Compound; Symmetry; System; Functional; Remark; Equilibrium activation energy of diffusion by Zr vacancies, from its most stable site (Zr-rich) [eV]; Equilibrium activation energy of diffusion by Zr vacancies, from its most stable site (C-rich) [eV]
zirconium carbide; Fm-3m; Pt dissolved, rich limits set by the pure elements or spontaneous vacancies, ignoring other compounds; RPBE on r2SCAN geometries; "the same calculation in r2SCAN missed its lab check; this route is in doubt"; 11.01; 8.57